First-principles data

Calculations on CdHg3Se4 [P-43m] with DFT-HSE06 (remark: doubtful: it includes the strain energy of another functional's geometry) yield an energy of mixing ΔE_mix (reference states: HgSe and CdSe, both in space group F-43m) of 9.538 meV/atom.